Calculated properties

Calculations on indium as a solute on the (111) face of copper (Cu) [Fm-3m, cubic] (unreconstructed, with the B step (close-packed, with a triangular microfacet), on the vicinal (332) surface with terraces 11.7 Å wide, one In per 7.6 Å of step, with In as an adatom on the terrace, in an fcc hollow) with PBEsol (remark: not checked against measurements; on a coarse k-mesh) yield an E − E(adatom at its most stable terrace site) of 0.00 eV.